First-principles data

*RuO$_4$ → *RuO$_3$ + *O on Ru(10-15) predosed with oxygen to 8.9 atoms nm⁻², A = 1.35 nm² by r2SCAN+rVV10//rev-vdW-DF2 (remark: the same calculation in rev-vdW-DF2 missed its lab check on clean surfaces' barriers; the layer rearranges into a higher form than its reference, and a lower one may exist; the barrier may be too high, as the path starts above the reactants' lowest state; the search may have missed a lower arrangement of the layer; the saddle is mainly another motion than the bond's breaking) -> activation barrier from the adsorbed reactant 0.74 eV
H$_2$O* dissociation to OH* + H* on F/Mo(110) with 10.7 F atoms/nm², A = 1.12 nm² by r2SCAN+rVV10//rev-vdW-DF2 (remark: the same calculation in rev-vdW-DF2 missed its lab check on clean surfaces' barriers; the layer has a lower arrangement that the search missed; the barrier may be too high, as the path starts above the reactants' lowest state) -> activation barrier from the adsorbed reactant 0.94 eV, reverse activation barrier from the separately adsorbed products 1.98 eV, energy of the transition state less that on the clean surface, both relative to the gas 0.26 eV